Simulation summary

Calculations on K_{i} migration in Ge1 O2 in No. 136 (rutile, q=+1) with DFT (r2SCAN) yield a migration barrier (along [0 0 1]) of 0.24 eV and a upper bound on the migration barrier (in all three dimensions) of 2.26 eV.
Calculations on Al on Mg's site in MgGa2O4 in P4122 with r2SCAN with HSE06 band edges (remark: further charges may be stable) yield a transition level above valence band (+1/0) of 4.71 eV and a transition level below conduction band (+1/0) of 0.04 eV.
With r2SCAN with HSE06 band edges, we obtain for a fluorine-on-tellurium substitution (FTe) in Cu2 La2 O2 S1 Te1 in No. 99 a transition level above valence band (+1/-1) of 0.74 eV and a transition level below conduction band (+1/-1) of 1.56 eV.
Calculations on the (0 1 1) surface of Ag2 La1 in No. 74 (LaAg-terminated, with Ag beneath) with DFT (r2SCAN) yield a tensile surface stress averaged over directions of 0.3 N/m.
Calculations on F on O's site next to a vacancy of Zr in HfZrO4 in Pc (an ordered alloy) with DFT (r2SCAN) (remark: F_O–v_Zr can rearrange into a lower defect) yield a lowest energy found relative to the nearest pair (charge -3, 3.53 Å apart) of 0.90 eV, a lowest energy found relative to the nearest pair (charge -3, 3.69 Å apart) of 0.98 eV, a lowest energy found relative to the nearest pair (charge -3, 4.5 Å apart) of 0.90 eV, a lowest energy found relative to the nearest pair (charge -3, 4.75 Å apart) of 0.95 eV, a lowest energy found relative to the nearest pair (charge -3, 4.79 Å apart) of 0.92 eV and a lowest energy found relative to the nearest pair (charge -3, 4.82 Å apart) of 0.81 eV.
With DFT (r2SCAN), we obtain for Sn_{i} migration in Te1 Zn1 (q=0) (remark: this method missed its lab check) a migration barrier (in all three dimensions) of 0.35 eV.
Calculations on the (10-11) surface of α-Mg (Mg-terminated, with Mg beneath) with DFT (r2SCAN) yield a tensile surface stress averaged over directions of 1.1 N/m.
Calculations on the (1 1 0) surface of Co1 F2 in No. 225 (Co1 F2-terminated, with Co1 F2 beneath) with r2SCAN+U yield a moment within spheres of topmost atoms (Co) of 2.63 μB.